Calculated properties

- Na2SrZnBi2 (Pmc21, orthorhombic): r²SCAN+rVV10 cell volume per atom 29 A^3/atom
- KMnPuCl6 (P-31c): r²SCAN+U cell volume per atom 31 A^3/atom
- CrPd2Cu (P4/mmm, tetragonal): DFT-r2SCAN cell volume per atom 14 A^3/atom
- Sc3RhPt2Ga3 (P-62m, hexagonal): DFT-r2SCAN cell volume per atom 17 A^3/atom
- La2NiRh3Sn4 (P-4m2): DFT-r2SCAN cell volume per atom 22 A^3/atom
- Ba3Sn2Sb4 (C2/c, monoclinic): r²SCAN+rVV10 cell volume per atom 39 A^3/atom
- CsHgNpTe3 (Cmcm): r²SCAN+rVV10 cell volume per atom 38 A^3/atom
- BaCoZn2Ge (P4/mmm, tetragonal): DFT-r2SCAN cell volume per atom 21 A^3/atom
- LaMg3Rh (P21/m): DFT-r2SCAN cell volume per atom 23 A^3/atom
- Ca3Cr3(AsO4)4 (P21/c, monoclinic): r²SCAN+U cell volume per atom 14 A^3/atom
- Ta5W4Al (P4/mmm, tetragonal): DFT-r2SCAN cell volume per atom 17 A^3/atom
- HfTi2B4 (Immm, orthorhombic): DFT-r2SCAN cell volume per atom 10 A^3/atom
- CaPdF4 (I-4m2): DFT-r2SCAN cell volume per atom 15 A^3/atom
- NbIr4Al3 (P4/mmm, tetragonal): DFT-r2SCAN cell volume per atom 14 A^3/atom
- Pd7AgTe2 (I4/mmm, tetragonal): DFT-r2SCAN cell volume per atom 18 A^3/atom
- double perovskite La2ZnMnO6: r²SCAN+U cell volume per atom 12 A^3/atom
- Ag3RhF6 (P21/c, monoclinic): DFT-r2SCAN cell volume per atom 14 A^3/atom
- SrZnP (Pnma, orthorhombic): DFT-r2SCAN cell volume per atom 24 A^3/atom
- AgMgVO4 (I-4, tetragonal): DFT-r2SCAN cell volume per atom 15 A^3/atom
- Re3Pd (P63/mmc): DFT-r2SCAN cell volume per atom 15 A^3/atom
- Ba5Sr3 (Pmm2): DFT-r2SCAN cell volume per atom 63 A^3/atom
- SrLa5Al3 (P63/mcm, hexagonal): DFT-r2SCAN cell volume per atom 31 A^3/atom
- Cu2Ag3Au3 (Immm, orthorhombic): DFT-r2SCAN cell volume per atom 16 A^3/atom
- TiTaSi2P2 (P4mm, tetragonal): DFT-r2SCAN cell volume per atom 15 A^3/atom